First-principles data

When Pb3SeO6 in P21/m is calculated with rev-vdW-DF2, the calculated minimum vertical band gap is 2.235 eV.